Computed values

According to r2SCAN, an O atom (bonded to 2 In and 2 Ga; 2.74 Å from the defect) at interstitial H (charge -1; as a hydroxyl; nearest metals Ga at 2.5 Å, In at 2.6 Å, Ga at 2.6 Å, In at 2.8 Å and Ga at 2.9 Å) in In-Ga-O in the amorphous phase (In:Ga at. ratio 1:2) (remark: such values missed their lab check; a learned potential made the glass; metals trap two of the electrons, and in HSE06 such forms are almost never as stable as charge +1; includes a lasting rearrangement of the glass) has a ¹⁷O QCC (C_Q) of 3.36 MHz and a quadrupolar asymmetry parameter η_Q of 0.43.
At the r2SCAN level, an O atom (bonded to 1 In, 1 Ga and 3 Zn; 2.61 Å from the defect) at an O vacancy holding two H (charge 0; as two H on metals; the missing O was bonded to 1 Ga and 3 Zn; nearest metals Zn at 1.7 Å, Zn at 1.9 Å, Zn at 2.5 Å, Ga at 3.1 Å and In at 3.4 Å) in amorphous InGaZnO4 (remark: such values missed their lab check; a learned potential made the glass; the sign means little, as η is near 1) shows a ¹⁷O QCC (C_Q) of 2.28 MHz and a quadrupolar asymmetry parameter η_Q of 0.99.
According to HSE06 on r2SCAN geometries, an O atom (bonded to 2 In and 1 Ga; 3.39 Å from the defect) at interstitial H (charge -1; as a hydroxyl; nearest metals Zn at 2.4 Å, Ga at 2.5 Å, In at 2.5 Å, In at 3.0 Å and Ga at 3.2 Å) in amorphous In-Ga-Zn oxide (In:Ga:Zn = 2:2:1) (remark: such values missed their lab check; a learned potential made the glass; it may ionize in a larger cell; metals trap two of the electrons, and in HSE06 such forms are almost never as stable as charge +1) has a ¹⁷O QCC (C_Q) of 5.61 MHz.
According to LAK on r2SCAN geometries, an O atom (bonded to 1 In and 2 Ga; 2.96 Å from the defect) at an O vacancy holding two H (charge +2; as one H on metal and a hydroxyl; the missing O was bonded to 1 In and 2 Ga; nearest metals Ga at 1.6 Å, In at 2.1 Å, Ga at 2.7 Å, Ga at 3.0 Å and In at 3.2 Å) in In-Ga-O in the amorphous phase (In:Ga at. ratio 1:1) (remark: such values missed their lab check; a learned potential made the glass) has a ¹⁷O QCC (C_Q) of 3.10 MHz.
According to r2SCAN, an O atom (bonded to 3 In and 1 Zn; 3.14 Å from the defect) at interstitial H (charge +1; as a hydroxyl; nearest metals Zn at 2.4 Å, In at 2.6 Å, Zn at 2.6 Å, Ga at 2.7 Å and In at 2.8 Å) in a-In–Ga–Zn–O with cation ratio In:Ga:Zn = 2:1:1 (remark: such values missed their lab check; a learned potential made the glass; includes a lasting rearrangement of the glass) has a ¹⁷O QCC (C_Q) of -2.27 MHz and a quadrupolar asymmetry parameter η_Q of 0.81.
At the r2SCAN level, an O atom (bonded to 2 In and 2 Zn; 3.62 Å from the defect) at interstitial H (charge +1; as a hydroxyl; nearest metals Zn at 2.3 Å, In at 2.6 Å, In at 2.7 Å, In at 2.8 Å and In at 2.9 Å) in a-In–Ga–Zn–O with cation ratio In:Ga:Zn = 5:1:3 (remark: such values missed their lab check; a learned potential made the glass) shows a ¹⁷O QCC (C_Q) of 2.26 MHz and a quadrupolar asymmetry parameter η_Q of 0.35.
According to HSE06 on r2SCAN geometries, an O atom (bonded to 1 In and 3 Zn; 2.64 Å from the defect) at an O vacancy holding two H (charge +2; as one H on metal and a hydroxyl; the missing O was bonded to 2 In and 2 Zn; nearest metals In at 2.0 Å, Zn at 2.5 Å, In at 2.8 Å, Zn at 3.1 Å and Zn at 3.5 Å) in a-In–Ga–Zn–O with cation ratio In:Ga:Zn = 1:1:2 (remark: such values missed their lab check; a learned potential made the glass) has a ¹⁷O QCC (C_Q) of 2.74 MHz.
According to HSE06 on r2SCAN geometries, an O atom (bonded to 3 In and 1 Ga; 2.59 Å from the defect) at interstitial H (charge -1; as a hydroxyl; nearest metals Ga at 2.4 Å, In at 2.4 Å, Ga at 2.4 Å, In at 2.7 Å and Ga at 2.7 Å) in In-Ga-O in the amorphous phase (In:Ga at. ratio 2:1) (remark: such values missed their lab check; a learned potential made the glass; the structure isn't a minimum in HSE06; metals trap two of the electrons, and in HSE06 such forms are almost never as stable as charge +1; the sign means little, as η is near 1) has a ¹⁷O QCC (C_Q) of 3.36 MHz.